{"formula": "Sc2PTe2", "case": "chlorine atom occupying a tellurium lattice site (Cl_Te) in a sheet, 4.17% Cl", "xc": "PBEsol", "density of electronic states g(E) within roughly 0.4 eV on either side of the Fermi level [states/eV per atom]": 0.418}
{"formula": "AuCu5", "sg": "#189", "case": "(10-10) surface, 11.7 Å film", "xc": "HSE06", "density of electronic states g(E) within roughly 0.2 eV on either side of the Fermi level [states/eV per atom]": 0.207}